At the rev-vdW-DF2 level, C$_{2}$F$_{4}$ (tetrafluoroethylene) [P2$_{1}$/c] shows a net magnetization of 0.00 μB per atom.
According to r2SCAN+rVV10, Zr$_{2}$Te [P4/nmm] has a net magnetization of 0.00 μB per atom.
At the optB88-vdW level, Ta$_{5}$S$_{2}$ [I4/mmm] shows a net magnetization of 0.00 μB per atom.
At the r²SCAN level, Ba6MnNb4O18 [R-3m] shows a net magnetization of 0.00 μB per atom.
At the r²SCAN level, Bi$_{5}$Nb$_{3}$O$_{16}$ [P2] shows a net magnetization of 0.00 μB per atom.
At the r²SCAN level, SrCaYTaO$_{6}$ [P$\bar{1}$] shows a net magnetization of 0.00 μB per atom.
According to r²SCAN, RhPt3P8 [R-3] has a net magnetization of 0.00 μB per atom.
According to r²SCAN, BaCu$_{3}$Al$_{2}$ [Cmmm] has a net magnetization of 0.00 μB per atom.
According to r2SCAN+rVV10, BiGaSe$_{3}$ [Ama2] has a net magnetization of 0.00 μB per atom.
At the r²SCAN level, ZnV$_{7}$O$_{16}$ [Pm] shows a net magnetization of 0.21 μB per atom.
According to vdW-DF-cx, 2H-tantalum diselenide [P6$_{3}$/mmc] has a net magnetization of 0.00 μB per atom.
At the r²SCAN level, Ca$_{4}$N$_{2}$Cl [R$\bar{3}$m] shows a net magnetization of 0.00 μB per atom.
At the r²SCAN level, SrAu4Zn2 [I4/mmm] shows a net magnetization of 0.00 μB per atom.
According to r2SCAN+rVV10, low-temperature phase manganese bismuth has a net magnetization of 1.95 μB per atom. Experiment gives it a saturation moment per atom of 1.98 μB (low-temperature phase).
At the r²SCAN level, Mg$_{4}$Rh$_{6}$PtAs$_{6}$ [Im$\bar{3}$m] shows a net magnetization of 0.00 μB per atom.
At the r²SCAN level, Ni$_{6}$PtGe [Fm$\bar{3}$m] shows a net magnetization of 0.46 μB per atom.
At the HSE06+D3 level, B$_{3}$AsP$_{2}$ [Imm2] shows a net magnetization of 0.00 μB per atom.
At the r2SCAN+rVV10 level, inverse perovskite Ba$_{3}$SiO shows a net magnetization of 0.00 μB per atom.
According to r²SCAN, NaHfAu2 [P4/nmm] has a net magnetization of 0.00 μB per atom.
At the r2SCAN+rVV10 level, SnOF$_{2}$ [Pnma] shows a net magnetization of 0.00 μB per atom.
At the r²SCAN level, Cu$_{5}$Hg$_{2}$BeGe$_{2}$Te$_{10}$ [I$\bar{4}$] shows a net magnetization of 0.00 μB per atom.
According to r²SCAN, EuMn2AsN [Cmcm] (remark: the magnetic order is undecided) has a net magnetization of 1.40 μB per atom.
At the r2SCAN+rVV10 level, CsMgBi [P63/mmc] shows a net magnetization of 0.00 μB per atom.
At the r2SCAN+rVV10 level, BaMgF$_{4}$ (barium magnesium fluoride) [Cmc2$_{1}$] shows a net magnetization of 0.00 μB per atom.
According to r²SCAN, Fe7AuB7 [Cmcm] (remark: the magnetic order is undecided) has a net magnetization of 0.91 μB per atom.
At the r²SCAN level, NaHf$_{2}$RuO$_{7}$ [Cmcm] shows a net magnetization of 0.00 μB per atom.
At the GGA-PBEsol level, Zr$_{3}$N$_{4}$ (zirconium(IV) nitride) [P2$_{1}$/m] shows a net magnetization of 0.00 μB per atom.
According to r²SCAN, Sc$_{2}$Ni$_{12}$P$_{7}$ [P$\bar{6}$] has a net magnetization of 0.00 μB per atom.
According to r2SCAN+rVV10, KNaMgSnSe$_{4}$ [I$\bar{4}$] has a net magnetization of 0.00 μB per atom.
At the r²SCAN level, Mo$_{16}$Ru$_{19}$Ir$_{18}$Zn$_{27}$ [Amm2] shows a net magnetization of 0.00 μB per atom.
According to r²SCAN, Ti3Cu4Sn4 [P-42m] has a net magnetization of 0.00 μB per atom.
According to r2SCAN+U, KMoO2 [R-3m] has a net magnetization of 0.00 μB per atom.